{"compound": "amorphous InGaZnO4 (cooled at 270 K/ps)", "system": "In atom (with a share of the trapped electrons; neighbours O at 2.19, 2.21, 2.31 and 2.31 Å; nearest metal In at 2.83 Å; 3.45 Å from the defect) at interstitial H (charge -1; as a hydroxyl; nearest metals Ga at 2.5 Å, In at 2.7 Å, Zn at 3.0 Å, In at 3.4 Å and In at 3.5 Å)", "method": "r²SCAN", "remark": "such values missed their lab check, which had only other elements; a learned potential made the glass; it may ionize in a larger cell; metals trap two of the electrons, and in HSE06 such forms are almost never as stable as charge +1; the sign means little, as η is near 1", "¹¹⁵In quadrupolar coupling constant C_Q [MHz]": -189, "EFG asymmetry parameter η": 0.93}